| formula | space group | method | result |
|---|---|---|---|
| CeOS | F-43m | r2SCAN | hole effective mass mh* harmonically averaged over directions 1.241 m0 |
| ordered Sn0.5Ge0.25Si0.25 | P-4m2, #115 | BLYP | mean atomic volume 31.3 Å³/atom |
| AgCuSn2 | P-3m1 | r2SCAN | average DOS within approximately ±0.2 eV of the Fermi level 0.344 states/eV per atom; mean magnitude of the group velocity on the Fermi surface 10.58 10⁵ m/s |
| In5AlAs2Sb4 | P3m1, #156 | PBEsol | calculated Eg 0.00 eV |